DFT results

[transition-state theory on r2SCAN+rVV10 (no better than guessing on published processes)] pristine TiN(100) against an amorphous SiO2 surface carrying 4.1 OH groups per nm², initial uptake of MoCl5 after the inhibitor aniline (100 Pa; a layer with a one-molecule gap in each cell wherever it stays), gas-phase precursor at a pressure of 10 Pa (remark: this method missed its lab check on sticking probabilities; first steps on ideal surfaces, not a film's selectivity; one patch of a glass that a learned potential made; the slab has a lower form; this approach missed its lab check on selectivity; uptake on SiO2 may be too low; uptake on TiN(100) is rough): lg of the uptake rate on TiN(100) relative to that on SiO2, at 250 °C = 1.0, lg of the uptake rate on TiN(100) relative to that on SiO2, at 400 °C = 1.8, lg of the uptake rate on TiN(100) relative to that on SiO2, at 550 °C = 2.2